First-principles data

| Formula | Symmetry | Case | Functional | Lowest optical phonon frequency at Γ (imaginary shown as negative) [cm-1] |
|---|---|---|---|---|
| InTe | C2/m | - | PBE+D3(BJ) | 41.98 |
| titania | P3<sub>2</sub>21 | biaxially strained by -0.8% in the (0001) plane | GFN1-xTB (tight binding) | 29.97 |